First-principles data

The point defect Pb_Mo in beta-MoGe₂ (1 in 9) was studied in LDA, where its D(E) averaged from about 0.4 eV below to about 0.4 eV above EF equals 0.337 states/eV per atom.
The (11-20) surface of BaPtTeO6 in P312 (5.3 Å film) was studied in HSE06 (remark: doubtful: the cells may differ in a second way, such as a distortion that only some of them made, so their differences needn't come from the stated change), where its VBM depth below vacuum equals 6.9 eV.
Within HSE06, the Cd₅S₂Se₃ (11-20) surface in R3m (4.2 Å film) is found to have a theoretical Eg of 2.9 eV.
Within HSE06, Cu substituting for Pt in PtPdSn4 in P4/mmm (1 in 4) is found to have a substitution energy of 1.7 eV.
The point defect Ta_Ti in MgTiPd in P4/nmm (1 in 8) was studied in PBEsol, where its substitution energy equals 0.4 eV.
The point defect Hᵢ⁰ in HgMnF₆ in R-3 (32-atom cell) was studied in r2SCAN+rVV10, where its total magnetic moment per cell equals 13 μ_B and its max. atomic spin moment ms equals 3.393 μ_B.
the SrRuNiO₆ (11-20) surface in P312 (10.0 Å film) was studied in TASK, where its max. atomic spin moment ms equals 1.250 μ_B.
The point defect Br_O (4-fold site) in hexagonal La₂O₃ (1 in 27) was studied in MACE-MPA-0+D3(BJ) (machine-learned potential), where its substitution energy equals 4.4 eV.
the InGaB₂As₄ (010) surface in P1 (3.7 Å film) was studied in SevenNet-0 (machine-learned potential), where its E_surf equals 0.3 J/m2.
Within PBEsol+DMFT, the point defect Ta_V (13-fold site) in V₃Pd₂ in I4/mmm (1 in 15) is found to have a largest long-lived d-shell local moment in the paramagnetic state of 0.284 μ_B and a maximum short-time (τ = 0) d-shell moment of 1.940 μ_B.
Within HSE06, the Ba₂MgAu₆Si (11-20) surface in R-3m (6.7 Å film) is found to have a vacuum work function of 4.0 eV.
Within HSE06, TiMo₈ in I4/mmm (remark: doubtful: it includes the strain energy of another functional's geometry) is found to have a heat of formation of -0.1 eV/atom.